Computed values

Formula; Symmetry; Case; Functional; Si–Se nearest-neighbour bond length for charge +2 [Å]; Si–Se nearest-neighbour bond length for charge 0 [Å]
monoclinic As2Se3; P21/c, No. 14; Si_{i} defect; HSE; 2.28; 2.29
wurtzite CdSe; P63mc; interstitial Si; HSE; 2.54; 2.37